DFT results

[the Bethe-Salpeter equation (on r²SCAN's bands)] K2NiF4-type strontium orthotitanate: binding energy of the lowest singlet exciton by the Bethe-Salpeter equation = 0.438 eV, height of the lowest singlet exciton above the lowest triplet = 6.1 meV, best-polarised oscillator strength of the first bright exciton = 0.217 per nm³, total oscillator strength of the first bright exciton = 0.14 per nm³, separation of the lowest singlet from the first that isn't dark = 23 meV, height of the first bright exciton above the lowest singlet = 23 meV
[the Bethe-Salpeter equation (on r²SCAN's bands)] Na2TiTeO6 in R3: binding energy of the lowest singlet exciton by the Bethe-Salpeter equation = 1.299 eV, height of the lowest singlet exciton above the lowest triplet = 150.1 meV, best-polarised oscillator strength of the first bright exciton = 0.3 per nm³, total oscillator strength of the first bright exciton = 0.233 per nm³, separation of the lowest singlet from the first that isn't dark = 0.000 meV, separation of the first bright exciton from the lowest singlet = 71 meV
[the Bethe-Salpeter equation (on r²SCAN's bands)] CsLiBrCl in Cmcm: binding energy of the lowest singlet exciton by the Bethe-Salpeter equation = 1.062 eV, height of the lowest singlet exciton above the lowest triplet = 228.1 meV, best-polarised oscillator strength of the first bright exciton = 7.68 per nm³, total oscillator strength of the first bright exciton = 2.56 per nm³, separation of the lowest singlet from the first that isn't dark = 0.000 meV, height of the first bright exciton above the lowest singlet = 0.000 meV
[the Bethe-Salpeter equation (on r²SCAN's bands)] HfGeO₄ (hafnium germanate) in I4₁/amd: binding energy of the lowest singlet exciton by the Bethe-Salpeter equation = 0.457 eV, best-polarised oscillator strength of the first bright exciton = 3.0 per nm³, total oscillator strength of the first bright exciton = 2.01 per nm³, separation of the lowest singlet from the first that isn't dark = 232 meV, height of the first bright exciton above the lowest singlet = 232 meV
[the Bethe-Salpeter equation (on r²SCAN's bands)] Ca2SiSe4 in Pnma: binding energy of the lowest singlet exciton by the Bethe-Salpeter equation = 0.477 eV, height of the lowest singlet exciton above the lowest triplet = 126.5 meV, best-polarised oscillator strength of the first bright exciton = 0.4 per nm³, total oscillator strength of the first bright exciton = 0.15 per nm³, separation of the lowest singlet from the first that isn't dark = 0.000 meV, height of the first bright exciton above the lowest singlet = 415 meV
[the Bethe-Salpeter equation (on r²SCAN's bands)] Ga2Sb2C4N2H16S7 in C2/c: binding energy of the lowest singlet exciton by the Bethe-Salpeter equation = 0.649 eV, height of the lowest singlet exciton above the lowest triplet = 329.1 meV, best-polarised oscillator strength of the first bright exciton = 0.6 per nm³, total oscillator strength of the first bright exciton = 0.19 per nm³, separation of the lowest singlet from the first that isn't dark = 0.000 meV, height of the first bright exciton above the lowest singlet = 0.000 meV
[the Bethe-Salpeter equation (on r²SCAN's bands)] Hf₃GeO₈ in I-42m: binding energy of the lowest singlet exciton by the Bethe-Salpeter equation = 0.781 eV, height of the lowest singlet exciton above the lowest triplet = 50.1 meV, best-polarised oscillator strength of the first bright exciton = 4.2 per nm³, total oscillator strength of the first bright exciton = 1.41 per nm³, separation of the lowest singlet from the first that isn't dark = 0.000 meV, height of the first bright exciton above the lowest singlet = 197 meV
[the Bethe-Salpeter equation (on r²SCAN's bands)] wolframite-type ScNbO4 in P2/c: binding energy of the lowest singlet exciton by the Bethe-Salpeter equation = 0.827 eV, height of the lowest singlet exciton above the lowest triplet = 105.1 meV, best-polarised oscillator strength of the first bright exciton = 1.1 per nm³, total oscillator strength of the first bright exciton = 0.37 per nm³, separation of the lowest singlet from the first that isn't dark = 96 meV, height of the first bright exciton above the lowest singlet = 96 meV